First-principles data

At the r²SCAN level, titanium(IV) carbonate (001) [P21/c, monoclinic] (outermost layer half a plane of O, subsurface Ti, from the bulk band edges) shows an electron affinity of 6.7 eV.
According to r²SCAN, M'-dysprosium orthotantalate (010) (outermost layer 2 O, subsurface Dy, from the bulk band edges) (remark: 4f levels left out) has an electron affinity of 3.3 eV.
According to r²SCAN, PRuSe (010) [P21/c, monoclinic] (outermost layer PSe, subsurface Ru, from the bulk band edges) has an electron affinity of 4.7 eV.
According to r2SCAN+rVV10, zinc diazide (011) [P21/c, monoclinic] (outermost layer N (out of 3 N), subsurface N, N, 2 N (out of 3 N) and N, from the bulk band edges) has an electron affinity of 3.5 eV.
At the r2SCAN+rVV10 level, AgClO4Pb4 (101) [P4/n, tetragonal] (outermost layer Pb, subsurface OCl and AgPb, from the bulk band edges) shows an electron affinity of 3.2 eV.
According to HSE06, Ba2MoO6Ta (100) [Fm-3m, cubic] (outermost layer TaMoO4, subsurface Ba2O2, from the bulk band edges) has an electron affinity of 2.6 eV.
At the r²SCAN level, the (100) surface of SrCaYBiO6 [P-1] (ending in O over O, O and Ca2YBi, from the bulk band edges) shows an electron affinity of 3.5 eV.
According to r2SCAN+U, CrH6O6Rb3 (10-14) [R-3c, rhombohedral] (outermost layer H, subsurface Rb0.5OH2 (out of RbO2H2), Rb0.5O (out of RbO2H2), O and RbCr, from the bulk band edges) has an electron affinity of 0.4 eV.
At the HSE06 level, AgInMg2S4 (001) [I-42m, tetragonal] (outermost layer half a plane of Mg, subsurface 2 S, from the bulk band edges) shows an electron affinity of 3.4 eV.
According to r2SCAN+rVV10, RbSb2 (20-1) [C2/m, monoclinic] (outermost layer Rb, subsurface Sb, from the bulk band edges) has an electron affinity of 2.2 eV.
According to HSE06, Ca6GaN5 (0001) [P63/mcm, hexagonal] (outermost layer half a plane of Ca, subsurface 2 N, from the bulk band edges) (remark: The ionisation energy lies outside the usual range, so it may be wrong) has an electron affinity of 0.7 eV.
At the HSE06 level, Ga3Ir (100) [P42/mnm, tetragonal] (outermost layer 2 Ga, subsurface Ir, from the bulk band edges) shows an electron affinity of 4.0 eV.
At the r2SCAN+rVV10 level, C18H12F4MnN2O6 (10-1) [P-1, triclinic] (outermost layer H (out of CH), subsurface HO2F (out of CH2O2F), F (out of CNF), C and 2 C, from the bulk band edges) shows an electron affinity of 4.0 eV.
According to HSE06, Ba3BiO6Sr (01-12) [R-3, rhombohedral] (outermost layer half a plane of Ba2Sr2, subsurface O, from the bulk band edges) has an electron affinity of 0.8 eV.
At the r²SCAN level, zirconium(IV) molybdate (010) [Pmn21, orthorhombic] (outermost layer half a plane of O, subsurface O, Mo, 2 O, Zr, half a plane of O and O, from the bulk band edges) shows an electron affinity of 6.7 eV.
At the HSE06 level, Ca4O6Pt (01-12) [R-3c, rhombohedral] (outermost layer half a plane of O, subsurface half a plane of PtO and Ca, from the bulk band edges) shows an electron affinity of 1.6 eV.
According to HSE06, the (001) surface of Ag2HgSiSe2S2 [C2] (ending in half a plane of Hg over Se, from the bulk band edges) has an electron affinity of 4.5 eV.
According to HSE06, the (100) surface of CsPbPSe4 [Pnma] (ending in Cs over Se, from the bulk band edges) has an electron affinity of 1.7 eV.
At the HSE06 level, Hg2MgTe3 (100) [Cmc21, orthorhombic] (outermost layer HgTe, subsurface MgTe, from the bulk band edges) shows an electron affinity of 4.5 eV.
According to HSE06, the (110) surface of CuZn2AlSe4 [I-42m] (ending in Zn2Se2 over CuAlSe2, from the bulk band edges) has an electron affinity of 3.8 eV.
According to r²SCAN, BaO4Sr2Zn (100) [Cmcm, orthorhombic] (outermost layer BaO4Sr2Zn, subsurface BaO4Sr2Zn, from the bulk band edges) has an electron affinity of 0.6 eV.
According to r²SCAN, AgGaO4Zn2 (110) [I-42m, tetragonal] (outermost layer AgGaO2, subsurface O, from the bulk band edges) has an electron affinity of 5.2 eV.
According to r²SCAN, Ga6La4O15 (100) [Ima2, orthorhombic] (outermost layer half a plane of O, subsurface La2Ga2O5, from the bulk band edges) has an electron affinity of 2.8 eV.
At the HSE06 level, MnSb2Sr2 (100) [Pnma, orthorhombic] (outermost layer half a plane of Sb, subsurface 2 Sb and Mn, from the bulk band edges) shows an electron affinity of 3.6 eV.